At the HSE level, a neutral Bi vacancy in BaMgBiH (P3m1) (32-atom cell) shows a computed ε(lowest unoccupied) − ε(highest occupied) of 0.000 eV.